Calculated properties

Formula	Space group	System	Theory	Remark	net magnetization [μ_B/atom]
MnPt$_{2}$Zn$_{8}$	Immm, no. 71	(010) slab, film thickness 7.0 Å	DFT-HSE06	not the ground state	0.40
CoAl$_{2}$TeO$_{8}$	Cmmm, no. 65	(010) slab, film thickness 9.5 Å	HSE12s	-	0.08
γ′-Ni$_{3}$Al	-	(311) slab, film thickness 5.3 Å	DFT (LDA)	-	0.17
ScCr$_{2}$Te$_{4}$	C2/m, no. 12	(001) slab, film thickness 18.4 Å	DFT-PBEsol	-	0.97
UHg$_{2}$	P6/mmm, no. 191	(11$\bar{2}$0) slab, film thickness 10.1 Å	DFT (LDA)	-	1.02
Co$_{3}$Cu$_{2}$	R$\bar{3}$m, no. 166	-	DFT-r2SCAN	-	1.06
Mn$_{6}$FeCo$_{5}$	Immm, no. 71	(001) slab, film thickness 17.8 Å	DFT-PBEsol	-	1.89
UNI	P4/nmm, no. 129	-	MS1	-	0.67
Rh4Ni	R-3m	-	WC	-	0.16
RhCo	P$\bar{3}$m1, no. 164	(10$\bar{1}$0) slab, film thickness 9.0 Å	DFT-HSE06	doubtful: the cells may be in different spin or electronic states, so their differences needn't come from the stated change	1.65
Mn$_{2}$CoS$_{5}$O	Cm, no. 8	-	rVV10	-	0.59
CoPd$_{2}$	C2/m, no. 12	(100) slab, film thickness 9.7 Å	DFT-r2SCAN	-	0.92
GdCuIn	P$\bar{6}$2m, no. 189	(10$\bar{1}$0) slab, film thickness 6.4 Å	DFT-r2SCAN	-	2.67
CsCl-type SmTl	-	-	DFT-PBEsol	-	2.97
HfZr3Ru4Co16	P-43m	-	DFT-r2SCAN	-	1.28
Mg$_{13}$Mn	C2/m, no. 12	-	rMS-RPBEl	not the ground state	0.24